Relaxed structures from a DFT study of O on P's site at the coherent twin boundary on (111) in GaP (F-43m); a rotation twin

They can include metastable forms, forms that only their symmetry keeps from distorting, and reference structures, such as a clean host or a free molecule. Many lattices were held, and may come from another functional. Learned potentials proposed many of the starting structures, and made any amorphous part.

A periodic cell with the fault and a point defect at one site (144 Ga, 1 O and 143 P atoms, charge +1), relaxed in r2SCAN:
288
Lattice="11.5961 -6.695 0 0 13.3901 0 0 0 37.8991" pbc="T T T"
P 5.8 -3.349 2.35
P 9.665 -3.348 2.35
P 0.003 -0.001 2.349
P 3.868 -0.001 2.349
P 7.734 -0.001 2.35
P 1.936 3.346 2.349
P 5.802 3.347 2.35
P 9.667 3.346 2.35
P 0.002 6.693 2.35
P 3.869 6.693 2.35
P 7.734 6.694 2.35
P 1.936 10.04 2.35
Ga 7.733 -4.464 3.134
Ga 1.936 -1.118 3.13
Ga 5.801 -1.117 3.132
Ga 9.666 -1.116 3.134
Ga 0.002 2.231 3.13
Ga 3.869 2.231 3.13
Ga 7.734 2.231 3.134
Ga 1.936 5.578 3.132
Ga 5.802 5.579 3.134
Ga 9.666 5.578 3.132
Ga 0.003 8.925 3.134
Ga 3.868 8.925 3.134
P 7.73 -4.463 5.508
P 5.8 -1.117 5.505
P 9.663 -1.115 5.508
P -0.001 2.232 5.504
P 3.869 2.232 5.504
P 7.734 2.232 5.508
P 1.934 5.579 5.505
P 5.801 5.58 5.508
P 9.664 5.578 5.505
P 0.001 8.924 5.508
P 3.867 8.924 5.508
P 1.934 12.27 5.504
Ga 3.869 -2.234 6.284
Ga 7.731 -2.232 6.292
Ga 1.934 1.115 6.271
Ga 5.802 1.115 6.284
Ga 9.665 1.115 6.294
Ga 0.001 4.465 6.284
Ga 3.868 4.465 6.284
Ga 7.733 4.463 6.292
Ga 1.934 7.809 6.292
Ga 5.8 7.81 6.294
Ga 9.663 7.81 6.285
Ga 0 11.156 6.284
P 7.728 -2.231 8.666
P 11.59 -2.227 8.659
P 1.932 1.116 8.652
P 5.804 1.119 8.659
P 9.663 1.116 8.668
P 3.871 4.468 8.659
P 7.733 4.465 8.666
P 11.595 4.456 8.659
P 1.932 7.808 8.666
P 5.798 7.811 8.668
P 9.656 7.814 8.659
P 3.866 11.151 8.659
Ga 3.873 -0.005 9.416
Ga 1.932 3.356 9.416
Ga 11.588 6.69 9.417
Ga 5.798 -3.349 9.46
Ga 9.66 -3.346 9.45
Ga 7.732 0 9.46
Ga 11.595 0.001 9.461
Ga 5.8 3.349 9.45
Ga 9.662 3.346 9.46
Ga 3.866 6.696 9.46
Ga 7.729 6.695 9.461
Ga 1.932 10.039 9.45
P 9.653 -3.343 11.833
P 3.897 -0.02 11.829
P 7.725 0.004 11.846
P 11.592 -0.005 11.846
P 9.666 3.349 11.846
P 1.93 3.387 11.829
P 5.803 3.352 11.833
P 3.864 6.69 11.846
P 7.732 6.699 11.846
P 11.56 6.676 11.829
P 1.93 10.034 11.833
P 5.79 10.044 11.846
Ga 1.93 1.116 12.246
Ga 9.649 -5.559 12.643
Ga 7.722 -2.228 12.635
Ga 11.571 -2.232 12.643
Ga 5.806 1.136 12.642
Ga 9.661 1.116 12.642
Ga 3.885 4.463 12.642
Ga 7.734 4.467 12.635
Ga 1.93 7.804 12.635
Ga 5.795 7.811 12.642
Ga 0.009 11.139 12.643
Ga 3.851 11.139 12.643
P 9.764 -5.588 15
P 7.74 -2.239 14.996
P 3.817 -2.136 15
P 5.69 1.107 14.999
P 9.659 1.117 15.004
P 0.055 4.378 15
P 3.802 4.379 14.999
P 7.714 4.456 14.996
P 1.928 7.827 14.996
P 5.794 7.812 15.004
P 0.04 11.254 15
O 1.929 1.117 15.361
Ga 7.777 -4.475 15.788
Ga 9.695 -1.152 15.788
Ga 5.802 -1.121 15.786
Ga 1.928 -0.868 15.797
Ga 0.209 2.109 15.797
Ga 3.649 2.11 15.797
Ga 7.677 2.22 15.788
Ga 5.758 5.543 15.788
Ga 1.928 5.59 15.786
Ga 9.65 5.575 15.786
Ga 0.01 8.977 15.788
Ga 3.847 8.977 15.788
P 1.928 -1.076 18.149
P 5.793 -1.114 18.149
P 9.668 -1.118 18.145
P 0.029 2.213 18.149
P 3.827 2.213 18.149
P 7.719 2.226 18.145
P 11.59 2.242 18.145
P 1.928 5.579 18.149
P 5.784 5.577 18.145
P 9.66 5.581 18.149
P 3.863 8.938 18.145
P 7.734 8.921 18.145
Ga 9.671 -3.353 18.919
Ga 5.8 -3.345 18.939
Ga 7.728 -0.005 18.939
Ga 5.782 3.342 18.919
Ga 9.653 3.35 18.939
Ga 0 6.701 18.939
Ga 3.856 6.701 18.939
Ga 7.725 6.69 18.939
Ga 1.928 10.057 18.919
Ga 3.866 -0.002 18.971
Ga 1.928 3.354 18.971
Ga 11.587 6.693 18.97
P 9.67 -3.352 21.287
P 5.799 -3.348 21.3
P 3.865 -0.001 21.322
P 7.73 -0.002 21.3
P 11.593 0.005 21.3
P 5.785 3.343 21.287
P 9.656 3.347 21.3
P 1.929 3.352 21.322
P 3.861 6.7 21.3
P 7.724 6.693 21.3
P 11.59 6.694 21.321
P 1.929 10.055 21.287
Ga 7.734 -2.235 22.087
Ga 11.59 -2.226 22.098
Ga 1.929 1.117 22.106
Ga 5.8 1.117 22.098
Ga 9.66 1.116 22.095
Ga 3.865 4.469 22.098
Ga 7.72 4.46 22.086
Ga 11.59 4.459 22.097
Ga 1.929 7.82 22.087
Ga 5.795 7.812 22.095
Ga 9.655 7.812 22.097
Ga 3.865 11.154 22.097
P 9.66 -5.578 24.458
P 7.733 -2.233 24.451
P 11.593 -2.229 24.458
P 1.931 1.117 24.464
P 5.799 1.117 24.458
P 9.662 1.116 24.457
P 3.866 4.466 24.458
P 7.726 4.462 24.45
P 11.594 4.462 24.458
P 1.931 7.815 24.451
P 5.797 7.811 24.457
P 3.864 11.157 24.458
Ga 7.728 -4.462 25.249
Ga 11.593 -4.462 25.249
Ga 5.799 -1.117 25.244
Ga 9.661 -1.115 25.249
Ga 3.866 2.233 25.249
Ga 7.73 2.233 25.249
Ga 11.595 2.231 25.249
Ga 1.931 5.583 25.244
Ga 5.798 5.58 25.249
Ga 9.659 5.578 25.243
Ga 3.864 8.926 25.249
Ga 1.931 12.273 25.249
P 7.731 -4.463 27.611
P 1.933 -1.117 27.611
P 5.8 -1.116 27.607
P 9.663 -1.116 27.611
P 0 2.232 27.611
P 3.867 2.232 27.611
P 7.732 2.232 27.611
P 1.933 5.58 27.607
P 5.799 5.579 27.611
P 9.663 5.579 27.607
P 0.001 8.926 27.611
P 3.866 8.926 27.611
Ga 5.798 -3.347 28.405
Ga 9.663 -3.347 28.405
Ga 0 -0.001 28.403
Ga 3.867 -0.001 28.403
Ga 7.731 0 28.405
Ga 1.933 3.348 28.403
Ga 5.799 3.348 28.406
Ga 9.664 3.348 28.405
Ga 0 6.695 28.405
Ga 3.866 6.695 28.405
Ga 7.732 6.695 28.405
Ga 1.933 10.042 28.405
P 5.801 -3.348 30.782
P 9.666 -3.348 30.782
P 0.002 -0.001 30.781
P 3.868 -0.001 30.781
P 7.733 0 30.782
P 1.936 3.347 30.781
P 5.801 3.347 30.782
P 9.667 3.347 30.782
P 0.003 6.694 30.782
P 3.868 6.694 30.782
P 7.734 6.695 30.782
P 1.936 10.042 30.782
Ga 7.733 -4.464 31.572
Ga 1.935 -1.116 31.571
Ga 5.801 -1.116 31.572
Ga 9.666 -1.116 31.572
Ga 0.003 2.231 31.571
Ga 3.868 2.231 31.571
Ga 7.734 2.231 31.572
Ga 1.936 5.579 31.572
Ga 5.801 5.579 31.572
Ga 9.667 5.579 31.572
Ga 0.003 8.926 31.572
Ga 3.869 8.926 31.572
P 7.734 -4.464 33.937
P 1.936 -1.117 33.937
P 5.801 -1.117 33.938
P 9.667 -1.117 33.938
P 0.004 2.231 33.937
P 3.869 2.231 33.937
P 7.734 2.231 33.937
P 1.936 5.578 33.938
P 5.802 5.578 33.938
P 9.667 5.578 33.938
P 0.004 8.925 33.938
P 3.869 8.925 33.938
Ga 9.667 -5.58 34.723
Ga 3.869 -2.233 34.723
Ga 7.734 -2.233 34.723
Ga 1.936 1.115 34.723
Ga 5.802 1.115 34.723
Ga 9.667 1.115 34.723
Ga 0.003 4.462 34.723
Ga 3.869 4.462 34.723
Ga 7.734 4.462 34.723
Ga 1.936 7.81 34.723
Ga 5.802 7.81 34.723
Ga 0.004 11.157 34.723
P 9.667 -5.58 37.093
P 3.869 -2.233 37.093
P 7.734 -2.233 37.093
P 1.936 1.114 37.092
P 5.802 1.115 37.093
P 9.667 1.114 37.093
P 0.003 4.462 37.092
P 3.869 4.462 37.093
P 7.735 4.462 37.093
P 1.936 7.809 37.093
P 5.802 7.81 37.093
P 0.004 11.157 37.092
Ga 5.801 -3.349 37.877
Ga 9.666 -3.348 37.877
Ga 0.004 -0.001 37.876
Ga 3.869 -0.001 37.876
Ga 7.734 -0.001 37.877
Ga 1.936 3.346 37.876
Ga 5.802 3.347 37.877
Ga 9.667 3.346 37.877
Ga 0.003 6.693 37.877
Ga 3.869 6.694 37.877
Ga 7.734 6.694 37.877
Ga 1.936 10.04 37.877

A periodic cell with the fault and a point defect at one site (144 Ga, 1 O and 143 P atoms, charge +1), relaxed in r2SCAN:
288
Lattice="11.5961 -6.695 0 0 13.3901 0 0 0 37.8991" pbc="T T T"
P 9.657 -3.353 2.361
P 3.859 -0.004 2.361
P 7.726 -0.006 2.364
P 11.59 -0.003 2.362
P 1.926 3.344 2.361
P 5.791 3.343 2.362
P 9.654 3.342 2.363
P 3.858 6.694 2.364
P 7.721 6.689 2.363
P 11.59 6.691 2.361
P 1.925 10.039 2.361
P 5.792 10.039 2.362
Ga 11.59 -4.468 3.147
Ga 5.791 -1.12 3.148
Ga 3.859 2.227 3.147
Ga 11.588 2.229 3.147
Ga 1.926 5.575 3.148
Ga 9.656 5.575 3.145
Ga 7.725 8.921 3.147
Ga 1.926 12.27 3.147
Ga 9.66 -1.123 3.15
Ga 7.72 2.225 3.15
Ga 5.787 5.573 3.15
Ga 3.858 8.927 3.15
P 11.586 -4.47 5.521
P 5.788 -1.122 5.521
P 9.66 -1.127 5.524
P 3.855 2.225 5.522
P 7.714 2.22 5.525
P 11.585 2.228 5.52
P 1.923 5.574 5.521
P 5.78 5.57 5.525
P 9.652 5.573 5.517
P 3.854 8.929 5.524
P 7.722 8.918 5.52
P 1.922 12.268 5.521
Ga 7.722 -2.239 6.3
Ga 11.595 -2.243 6.316
Ga 1.922 1.109 6.299
Ga 5.779 1.104 6.316
Ga 9.653 1.107 6.299
Ga 3.846 4.453 6.316
Ga 7.718 4.456 6.296
Ga 11.584 4.46 6.306
Ga 1.922 7.807 6.3
Ga 5.785 7.805 6.299
Ga 9.655 7.802 6.306
Ga 3.855 11.162 6.316
P 3.851 -2.221 8.695
P 7.719 -2.24 8.671
P 1.915 1.105 8.676
P 5.768 1.101 8.696
P 9.651 1.104 8.669
P 0.002 4.445 8.695
P 3.838 4.445 8.696
P 7.718 4.456 8.666
P 11.584 4.461 8.681
P 1.92 7.804 8.671
P 5.782 7.805 8.669
P 9.655 7.801 8.681
Ga 9.651 -3.354 9.462
Ga 3.822 0.008 9.516
Ga 7.715 -0.009 9.457
Ga 11.585 -0.011 9.458
Ga 1.918 3.305 9.516
Ga 5.787 3.341 9.454
Ga 9.649 3.337 9.451
Ga 3.851 6.686 9.457
Ga 7.715 6.688 9.451
Ga 11.592 6.692 9.477
Ga 1.921 10.034 9.461
Ga 5.784 10.038 9.458
P 9.656 -3.355 11.844
P 7.712 -0.011 11.842
P 11.586 -0.008 11.84
P 5.794 3.345 11.838
P 9.644 3.33 11.833
P 3.847 6.684 11.842
P 7.706 6.686 11.833
P 1.923 10.039 11.844
P 5.787 10.037 11.84
P 3.798 0.02 11.938
P 1.917 3.279 11.938
P 11.576 6.683 11.875
Ga 7.722 -2.243 12.624
Ga 11.589 -2.234 12.628
Ga 5.782 1.118 12.608
Ga 9.65 1.103 12.624
Ga 3.859 4.448 12.608
Ga 11.569 4.442 12.615
Ga 7.725 4.459 12.624
Ga 1.918 7.808 12.624
Ga 5.78 7.805 12.624
Ga 9.632 7.798 12.616
Ga 3.861 11.153 12.628
Ga 1.843 1.064 12.859
O 1.622 0.936 14.87
P 7.74 -2.228 14.99
P 3.816 -2.137 14.986
P 5.835 1.095 14.981
P 9.7 1.093 14.99
P 0.057 4.373 14.986
P 3.866 4.506 14.981
P 7.726 4.46 14.991
P 11.59 4.493 14.975
P 1.941 7.817 14.99
P 9.686 7.79 14.975
P 5.797 7.854 14.99
Ga 1.858 -0.913 15.663
Ga 0.138 2.065 15.663
Ga 7.761 -4.454 15.784
Ga 9.703 -1.162 15.784
Ga 5.8 -1.134 15.799
Ga 7.782 2.232 15.795
Ga 1.918 5.589 15.799
Ga 5.824 5.623 15.795
Ga 9.653 5.573 15.782
Ga 0.023 8.947 15.784
Ga 3.845 8.984 15.784
Ga 4.184 2.415 15.908
P 7.757 -4.459 18.141
P 9.693 -1.114 18.14
P 1.94 -1.038 18.056
P 0.071 2.199 18.056
P 9.679 5.588 18.145
P 0.017 8.947 18.141
P 3.882 8.952 18.14
P 5.821 -1.112 18.152
P 3.878 2.239 18.185
P 7.756 2.234 18.152
P 1.948 5.597 18.152
P 5.813 5.6 18.152
Ga 9.715 -3.359 18.884
Ga 5.823 -3.344 18.942
Ga 0.017 0.01 18.942
Ga 3.884 -0.015 18.935
Ga 7.758 -0.001 18.941
Ga 1.929 3.371 18.935
Ga 9.685 3.363 18.946
Ga 0.016 6.715 18.942
Ga 3.878 6.719 18.941
Ga 7.755 6.706 18.946
Ga 1.948 10.093 18.885
Ga 5.846 3.375 18.954
P 9.701 -3.35 21.261
P 5.818 -3.34 21.3
P 0.016 0.009 21.298
P 3.878 0.009 21.293
P 7.752 0.004 21.299
P 1.947 3.354 21.293
P 5.814 3.357 21.307
P 9.68 3.357 21.305
P 0.016 6.709 21.3
P 3.88 6.712 21.299
P 7.747 6.705 21.305
P 1.949 10.077 21.261
Ga 9.682 -5.568 22.091
Ga 3.882 -2.223 22.088
Ga 7.763 -2.234 22.075
Ga 1.946 1.123 22.094
Ga 5.816 1.118 22.089
Ga 9.68 1.125 22.098
Ga 0.016 4.474 22.088
Ga 3.876 4.478 22.089
Ga 7.751 4.475 22.099
Ga 1.947 7.84 22.075
Ga 5.814 7.821 22.098
Ga 0.018 11.169 22.091
P 3.878 -2.224 24.45
P 7.751 -2.229 24.441
P 0.013 4.471 24.45
P 1.945 7.828 24.441
P 9.678 -5.57 24.453
P 1.946 1.124 24.454
P 5.811 1.122 24.451
P 9.676 1.123 24.458
P 3.877 4.472 24.451
P 7.743 4.47 24.459
P 5.81 7.819 24.458
P 0.015 11.167 24.453
Ga 7.745 -4.456 25.247
Ga 1.946 -1.109 25.248
Ga 5.815 -1.113 25.238
Ga 9.677 -1.11 25.246
Ga 0.013 2.24 25.248
Ga 3.878 2.239 25.246
Ga 7.742 2.237 25.249
Ga 1.944 5.593 25.238
Ga 5.809 5.587 25.249
Ga 9.678 5.588 25.246
Ga 0.013 8.936 25.247
Ga 3.877 8.936 25.247
P 7.74 -4.458 27.609
P 1.942 -1.111 27.61
P 5.809 -1.112 27.603
P 9.672 -1.112 27.609
P 0.009 2.237 27.61
P 3.875 2.237 27.608
P 7.739 2.236 27.611
P 1.941 5.587 27.603
P 5.806 5.584 27.611
P 9.673 5.585 27.609
P 0.009 8.932 27.61
P 3.873 8.933 27.609
Ga 5.806 -3.343 28.406
Ga 9.672 -3.343 28.408
Ga 0.009 0.005 28.407
Ga 3.876 0.004 28.404
Ga 7.739 0.004 28.406
Ga 1.941 3.354 28.404
Ga 5.806 3.352 28.408
Ga 9.672 3.353 28.406
Ga 0.008 6.7 28.406
Ga 3.872 6.701 28.406
Ga 7.739 6.7 28.406
Ga 1.941 10.048 28.408
P 5.803 -3.344 30.783
P 9.668 -3.345 30.785
P 0.005 0.003 30.784
P 3.871 0.003 30.782
P 7.736 0.002 30.784
P 1.938 3.351 30.782
P 5.803 3.35 30.785
P 9.668 3.35 30.784
P 0.005 6.698 30.783
P 3.87 6.698 30.784
P 7.736 6.698 30.784
P 1.937 10.046 30.785
Ga 7.735 -4.461 31.577
Ga 1.938 -1.113 31.577
Ga 5.803 -1.113 31.577
Ga 9.668 -1.113 31.577
Ga 0.005 2.235 31.577
Ga 3.87 2.234 31.576
Ga 7.736 2.234 31.577
Ga 1.937 5.582 31.577
Ga 5.803 5.582 31.577
Ga 9.668 5.582 31.577
Ga 0.005 8.929 31.577
Ga 3.87 8.93 31.577
P 7.731 -4.463 33.943
P 1.934 -1.115 33.943
P 5.799 -1.115 33.943
P 9.664 -1.115 33.943
P 0.001 2.232 33.943
P 3.866 2.232 33.943
P 7.732 2.232 33.943
P 1.934 5.58 33.943
P 5.799 5.58 33.943
P 9.664 5.58 33.943
P 0.001 8.927 33.943
P 3.866 8.927 33.943
Ga 9.664 -5.579 34.732
Ga 3.866 -2.231 34.732
Ga 7.731 -2.231 34.732
Ga 1.933 1.116 34.732
Ga 5.799 1.116 34.732
Ga 9.664 1.116 34.733
Ga 0.001 4.464 34.732
Ga 3.866 4.464 34.732
Ga 7.731 4.464 34.732
Ga 1.933 7.811 34.732
Ga 5.799 7.811 34.733
Ga 0 11.159 34.732
P 7.728 -2.234 37.101
P 11.594 -2.233 37.102
P 1.93 1.114 37.101
P 5.796 1.114 37.102
P 9.661 1.114 37.102
P 3.863 4.462 37.102
P 7.728 4.461 37.101
P 11.593 4.462 37.102
P 1.93 7.809 37.101
P 5.795 7.81 37.102
P 9.66 7.809 37.102
P 3.863 11.157 37.102
Ga 9.661 -3.35 37.888
Ga 3.862 -0.002 37.889
Ga 7.729 -0.003 37.891
Ga 11.593 -0.002 37.89
Ga 1.93 3.346 37.889
Ga 5.795 3.346 37.889
Ga 9.659 3.345 37.89
Ga 3.862 6.694 37.891
Ga 7.727 6.692 37.89
Ga 11.593 6.693 37.889
Ga 1.93 10.041 37.888
Ga 5.795 10.041 37.89

A periodic cell with the fault and a point defect at one site (144 Ga, 1 O and 143 P atoms, charge +1), relaxed in r2SCAN:
288
Lattice="11.5961 -6.695 0 0 13.3901 0 0 0 37.8991" pbc="T T T"
P 5.802 -3.349 2.365
P 9.665 -3.349 2.362
P 0.002 -0.001 2.362
P 3.867 -0.001 2.362
P 7.734 -0.003 2.364
P 1.934 3.346 2.362
P 5.799 3.346 2.362
P 9.663 3.346 2.364
P 0.002 6.696 2.365
P 3.867 6.696 2.364
P 7.731 6.692 2.364
P 1.934 10.042 2.362
Ga 1.934 -1.117 3.147
Ga 5.8 -1.117 3.148
Ga 0.002 2.231 3.148
Ga 3.867 2.231 3.147
Ga 1.935 5.578 3.148
Ga 9.665 5.578 3.148
Ga 7.735 -4.466 3.151
Ga 9.668 -1.118 3.151
Ga 7.73 2.229 3.151
Ga 5.797 5.577 3.151
Ga 0.001 8.929 3.151
Ga 3.868 8.929 3.151
P 7.736 -4.467 5.526
P 1.933 -1.117 5.522
P 5.799 -1.117 5.522
P 9.67 -1.119 5.526
P 0 2.231 5.522
P 3.866 2.231 5.522
P 7.726 2.228 5.526
P 1.933 5.579 5.522
P 5.793 5.576 5.526
P 9.663 5.578 5.522
P 0 8.932 5.526
P 3.866 8.932 5.526
Ga 3.867 -2.225 6.314
Ga 7.733 -2.233 6.303
Ga 1.933 1.115 6.296
Ga 5.792 1.111 6.314
Ga 9.664 1.115 6.303
Ga 0.008 4.46 6.314
Ga 3.859 4.46 6.314
Ga 7.729 4.462 6.303
Ga 1.933 7.813 6.303
Ga 5.799 7.811 6.303
Ga 9.67 7.806 6.314
Ga 0 11.166 6.314
P 9.675 -5.585 8.694
P 3.863 -2.219 8.693
P 7.73 -2.232 8.673
P 1.932 1.116 8.674
P 5.785 1.11 8.693
P 9.663 1.116 8.673
P 0.01 4.456 8.693
P 3.854 4.455 8.694
P 7.729 4.463 8.673
P 1.932 7.811 8.673
P 5.797 7.811 8.674
P 0.001 11.171 8.694
Ga 5.797 -3.347 9.461
Ga 9.662 -3.347 9.463
Ga 0.023 0.014 9.499
Ga 3.841 0.013 9.499
Ga 7.729 0 9.461
Ga 1.932 3.32 9.5
Ga 5.798 3.348 9.463
Ga 9.663 3.348 9.461
Ga 0 6.694 9.461
Ga 3.864 6.694 9.461
Ga 7.731 6.695 9.461
Ga 1.932 10.041 9.463
P 5.798 -3.347 11.844
P 9.663 -3.348 11.845
P 7.73 -0.002 11.844
P 5.796 3.347 11.845
P 9.661 3.348 11.844
P 0 6.696 11.844
P 3.863 6.696 11.844
P 7.729 6.693 11.844
P 1.932 10.043 11.845
P 0.029 0.017 11.919
P 3.835 0.017 11.919
P 1.931 3.313 11.919
Ga 7.731 -2.233 12.628
Ga 11.591 -2.226 12.626
Ga 5.803 1.116 12.627
Ga 9.662 1.116 12.632
Ga 3.867 4.468 12.627
Ga 7.728 4.462 12.628
Ga 11.592 4.457 12.627
Ga 1.931 7.812 12.628
Ga 5.797 7.811 12.632
Ga 9.656 7.811 12.626
Ga 3.867 11.152 12.627
Ga 1.931 1.115 12.827
P 9.732 -5.595 14.986
P 3.842 -2.163 14.987
P 7.739 -2.237 14.993
O 1.933 1.116 14.993
P 5.726 1.101 14.986
P 9.663 1.116 14.997
P 0.047 4.41 14.986
P 3.816 4.408 14.987
P 7.72 4.457 14.993
P 1.932 7.822 14.993
P 5.797 7.81 14.997
P 0.022 11.228 14.987
Ga 1.932 -0.941 15.72
Ga 0.145 2.146 15.723
Ga 3.71 2.142 15.719
Ga 7.764 -4.469 15.787
Ga 5.807 -1.122 15.787
Ga 9.685 -1.143 15.787
Ga 7.695 2.225 15.788
Ga 1.932 5.591 15.788
Ga 5.774 5.551 15.787
Ga 9.652 5.572 15.788
Ga 0.012 8.96 15.787
Ga 3.852 8.959 15.787
P 1.932 -1.058 18.091
P 5.8 -1.117 18.146
P 9.674 -1.118 18.142
P 0.051 2.202 18.092
P 3.813 2.202 18.09
P 7.723 2.223 18.142
P 11.592 2.242 18.142
P 1.932 5.582 18.147
P 5.787 5.576 18.142
P 9.661 5.577 18.147
P 3.868 8.937 18.142
P 7.738 8.918 18.142
Ga 9.684 -3.36 18.894
Ga 5.806 -3.347 18.939
Ga 3.869 -0.003 18.944
Ga 7.734 -0.008 18.939
Ga 5.776 3.335 18.893
Ga 9.655 3.348 18.939
Ga 1.933 3.352 18.944
Ga 0.004 6.701 18.939
Ga 3.86 6.701 18.939
Ga 7.727 6.687 18.939
Ga 11.592 6.691 18.944
Ga 1.932 10.066 18.894
P 5.803 -3.35 21.297
P 9.682 -3.359 21.267
P 0.002 0 21.299
P 3.865 0 21.299
P 7.735 -0.004 21.297
P 1.933 3.346 21.299
P 5.781 3.336 21.266
P 9.659 3.345 21.298
P 0.002 6.699 21.297
P 3.865 6.699 21.298
P 7.728 6.691 21.297
P 1.933 10.062 21.267
Ga 3.868 -2.233 22.087
Ga 7.744 -2.24 22.077
Ga 1.934 1.115 22.095
Ga 5.8 1.114 22.087
Ga 9.664 1.115 22.094
Ga 0.001 4.464 22.087
Ga 3.866 4.464 22.087
Ga 7.718 4.455 22.076
Ga 1.933 7.825 22.077
Ga 5.799 7.81 22.094
Ga 9.663 7.808 22.087
Ga -0.001 11.157 22.087
P 9.665 -5.58 24.449
P 3.867 -2.233 24.449
P 7.74 -2.237 24.442
P 5.8 1.115 24.449
P 0.002 4.462 24.449
P 3.868 4.462 24.449
P 7.726 4.458 24.442
P 1.935 7.817 24.443
P 0.002 11.157 24.449
P 1.935 1.115 24.455
P 9.665 1.115 24.455
P 5.8 7.81 24.455
Ga 7.734 -4.465 25.245
Ga 1.935 -1.118 25.245
Ga 5.804 -1.12 25.237
Ga 9.666 -1.118 25.246
Ga 0.001 2.231 25.245
Ga 3.868 2.231 25.245
Ga 7.732 2.23 25.245
Ga 1.935 5.582 25.237
Ga 5.799 5.577 25.245
Ga 9.662 5.575 25.237
Ga 0.002 8.926 25.245
Ga 3.867 8.926 25.245
P 7.734 -4.465 27.608
P 1.936 -1.118 27.608
P 5.803 -1.119 27.602
P 9.667 -1.118 27.608
P 0.003 2.23 27.608
P 3.869 2.23 27.608
P 7.733 2.23 27.608
P 1.935 5.579 27.602
P 5.801 5.577 27.608
P 9.665 5.577 27.602
P 0.003 8.925 27.608
P 3.868 8.925 27.608
Ga 5.801 -3.349 28.405
Ga 9.666 -3.349 28.406
Ga 3.869 -0.003 28.403
Ga 7.733 -0.002 28.404
Ga 1.936 3.347 28.403
Ga 5.801 3.346 28.407
Ga 9.666 3.346 28.404
Ga 0.003 6.693 28.405
Ga 3.868 6.693 28.404
Ga 7.734 6.693 28.404
Ga 1.936 10.041 28.406
Ga 0.002 13.388 28.403
P 5.801 -3.349 30.782
P 9.667 -3.349 30.784
P 0.003 -0.002 30.781
P 3.869 -0.002 30.781
P 7.734 -0.002 30.782
P 1.936 3.346 30.781
P 5.802 3.346 30.784
P 9.667 3.346 30.783
P 0.004 6.693 30.782
P 3.868 6.693 30.782
P 7.734 6.693 30.783
P 1.936 10.041 30.784
Ga 7.734 -4.465 31.576
Ga 1.936 -1.117 31.575
Ga 5.802 -1.118 31.576
Ga 9.667 -1.117 31.576
Ga 0.004 2.23 31.575
Ga 3.869 2.23 31.575
Ga 7.734 2.23 31.576
Ga 1.936 5.578 31.576
Ga 5.802 5.578 31.576
Ga 9.667 5.578 31.576
Ga 0.003 8.925 31.576
Ga 3.869 8.925 31.576
P 7.734 -4.465 33.943
P 1.936 -1.118 33.942
P 5.801 -1.118 33.942
P 9.666 -1.117 33.943
P 0.003 2.23 33.942
P 3.868 2.23 33.942
P 7.734 2.23 33.943
P 1.936 5.577 33.943
P 5.801 5.578 33.943
P 9.666 5.578 33.943
P 0.003 8.925 33.943
P 3.868 8.925 33.943
Ga 9.666 -5.581 34.732
Ga 3.869 -2.233 34.732
Ga 7.734 -2.233 34.732
Ga 1.936 1.114 34.731
Ga 5.801 1.114 34.732
Ga 9.667 1.114 34.732
Ga 0.003 4.462 34.732
Ga 3.869 4.462 34.732
Ga 7.734 4.462 34.732
Ga 1.936 7.809 34.732
Ga 5.801 7.809 34.732
Ga 0.003 11.157 34.732
P 9.666 -5.581 37.102
P 3.869 -2.234 37.102
P 7.733 -2.233 37.102
P 1.935 1.114 37.101
P 5.801 1.114 37.102
P 9.666 1.114 37.102
P 0.003 4.463 37.102
P 3.868 4.462 37.102
P 7.733 4.462 37.102
P 1.935 7.809 37.102
P 5.801 7.809 37.102
P 0.002 11.157 37.102
Ga 5.802 -3.349 37.891
Ga 9.666 -3.349 37.889
Ga 0.003 -0.001 37.889
Ga 3.868 -0.002 37.889
Ga 7.734 -0.002 37.891
Ga 1.935 3.346 37.889
Ga 5.801 3.346 37.889
Ga 9.666 3.346 37.89
Ga 0.003 6.694 37.891
Ga 3.868 6.694 37.891
Ga 7.733 6.693 37.891
Ga 1.936 10.041 37.889
